Simulation summary

Formula  Space group  System  Method  Remark  Work function Φ [eV]
Pb2CdS3  Imm2  (100)-oriented surface, 6.3 Å thin film  GGA-PBEsol  -  4.33
WReSeS3  -  ultrathin sheet  r²SCAN  doubtful  4.25
LaRuNAs  P4/nmm  (100)-oriented surface, 6.1 Å thin film  HSE  -  3.30
Y6CuSe3S2  C2/m  (010)-oriented surface, 5.9 Å thin film  HSE  -  2.64
MgHfN2  R-3m  (10-10) surface, 5.5 Å film  GAM  -  4.13
Ti3Pd2  P4/mmm  (110) surface, 8.0 Å film  GGA-PBEsol  -  4.15
Y3Sc2  R-3m  (11-20)-oriented surface, 6.8 Å thin film  HSEsol  -  3.17
TbPo  Fm-3m  (110)-oriented surface, 9.0 Å thin film  GGA-PBEsol  -  3.06
Ba6Sr2Pd  Fm-3m  (111)-oriented surface, 21.6 Å thin film  GGA-PBEsol  -  2.41
AgCuAl4  P3m1  (11-20)-oriented surface, 4.2 Å thin film  r2SCAN+rVV10  doubtful: the cells may differ in a second way, such as a distortion that only some of them made, so their differences needn't come from the stated change  4.31
Mg3PdZn  -  (110) slab, ~9 Å thick, indexed on the ordered crystal's axes, outermost Mg replaced by In  GGA-PBEsol  -  4.12
WReSe4  Pmmn  sheet, 2 layers  r2SCAN+D3(BJ)  -  4.21
Y8C4Bi  C2/m  (110)-oriented surface, 10.4 Å thin film  r²SCAN  -  2.73
In2PbF4  -  neutral lead-on-indium antisite defect in a sheet, 28-site supercell  r²SCAN  doubtful  2.78
Mg4Zr5  I4/mmm  (100)-oriented surface, 9.4 Å thin film  GGA-PBEsol  -  3.44
Mg3Ir2RhIn3  P-62m  (10-10)-oriented surface, 13.2 Å thin film  DFT-LDA  -  4.32
Pd2Te2SeS  P2_1  (100)-oriented surface, 18.3 Å thin film  DFT-LDA  -  4.97
SrIr4Ga2Ge4  -  (001) slab, ~9 Å thick, indexed on the ordered crystal's axes, outermost Ge replaced by Pb  GGA-PBEsol  -  4.27
Ni2Cu4Al  R3m  (11-20)-oriented surface, 6.4 Å thin film  GGA-PBEsol  -  4.54
MoPAs  C2/m  (110)-oriented surface, 5.9 Å thin film  r2SCAN+SOC  -  4.83
La2PtAl  R3m  (11-20)-oriented surface, 11.3 Å thin film  GGA-PBEsol  -  3.33
Ti3TaRu4  P4/mmm  (110)-oriented surface, 10.9 Å thin film  BEEF-vdW  -  4.68
LaCoC  P2_1/c  (010)-oriented surface, 9.3 Å thin film  GGA-PBEsol  -  2.62
Zr3TaC2N2  R-3m  (11-20)-oriented surface, 6.4 Å thin film  GGA-PBEsol  -  3.41